First-principles data

When the initial uptake of MoOCl4 with no inhibitor on Ru(0001), with a quarter layer of O in hcp hollows (2×2) versus amorphous SiO2 with 4.1 OH per nm² (precursor partial pressure 10 Pa) is calculated with transition-state theory on rev-vdW-DF2//r2SCAN+rVV10 (no better than guessing on published processes) (remark: this method missed its lab check on sticking probabilities; first steps on ideal surfaces, not a film's selectivity; one patch of a glass that a learned potential made; the slab has a lower form; this approach missed its lab check on selectivity; uptake on O-covered Ru may be too high), the log10 of the uptake rate on O-covered Ru over that on SiO2 (250 °C) is 2.3, the log10 of the uptake rate on O-covered Ru over that on SiO2 (400 °C) is 2.9 and the log10 of the uptake rate on O-covered Ru over that on SiO2 (550 °C) is 3.2.